DFT results

Cu8AuZn4 (Pmm2) was studied in r2SCAN, where its imaginary dielectric function ε2 (interband only) at 0.5 eV equals 98, its imaginary dielectric function ε2 (interband only) at 0.75 eV equals 49, its imaginary dielectric function ε2 (interband only) at 1 eV equals 28, its imaginary dielectric function ε2 (interband only) at 1.25 eV equals 22, its imaginary dielectric function ε2 (interband only) at 1.5 eV equals 16 and its imaginary dielectric function ε2 (interband only) at 2 eV equals 8.1.

ScTa2Ru5B2 (Cmmm) was studied in r2SCAN, where its imaginary dielectric function ε2 (interband only) at 3 eV equals 28 and its imaginary dielectric function ε2 (interband only) at 5 eV equals 16.

Within r2SCAN, tetragonal V-Rh-Pd compound V2RhPd (P4/mmm) is found to have an imaginary dielectric function ε2 (interband only) at 0.5 eV of 77, an imaginary dielectric function ε2 (interband only) at 0.75 eV of 53, an imaginary dielectric function ε2 (interband only) at 1 eV of 52, an imaginary dielectric function ε2 (interband only) at 1.25 eV of 41, an imaginary dielectric function ε2 (interband only) at 1.5 eV of 42 and an imaginary dielectric function ε2 (interband only) at 2 eV of 35.

trigonal strontium yttrium palladium phosphide (SrYPd2P2) (P-3m1) was studied in r2SCAN, where its imaginary dielectric function ε2 (interband only) at 0.5 eV equals 17, its imaginary dielectric function ε2 (interband only) at 0.75 eV equals 15, its imaginary dielectric function ε2 (interband only) at 1 eV equals 6.4, its imaginary dielectric function ε2 (interband only) at 1.25 eV equals 1.1, its imaginary dielectric function ε2 (interband only) at 1.5 eV equals 13 and its imaginary dielectric function ε2 (interband only) at 2 eV equals 15.

Y3Ga3AlGe2 (P-62m) was studied in r2SCAN, where its imaginary dielectric function ε2 (interband only) at 0.5 eV equals 70, its imaginary dielectric function ε2 (interband only) at 0.75 eV equals 44, its imaginary dielectric function ε2 (interband only) at 1 eV equals 45, its imaginary dielectric function ε2 (interband only) at 1.25 eV equals 45, its imaginary dielectric function ε2 (interband only) at 1.5 eV equals 40 and its imaginary dielectric function ε2 (interband only) at 2 eV equals 25.

Within r2SCAN, orthorhombic palladium copper silicide (Pd8CuSi2) (Immm) is found to have an imaginary dielectric function ε2 (interband only) at 3 eV of 11 and an imaginary dielectric function ε2 (interband only) at 5 eV of 5.0.

rhombohedral cobalt iron nitride (CoFeN2) (R3m) was studied in r2SCAN, where its imaginary dielectric function ε2 (interband only) at 3 eV equals 14 and its imaginary dielectric function ε2 (interband only) at 5 eV equals 4.5.

Within r2SCAN, Mg7Ag2Ga (P3m1) is found to have an imaginary dielectric function ε2 (interband only) at 0.5 eV of 112, an imaginary dielectric function ε2 (interband only) at 0.75 eV of 47, an imaginary dielectric function ε2 (interband only) at 1 eV of 24, an imaginary dielectric function ε2 (interband only) at 1.25 eV of 17, an imaginary dielectric function ε2 (interband only) at 1.5 eV of 14 and an imaginary dielectric function ε2 (interband only) at 2 eV of 28.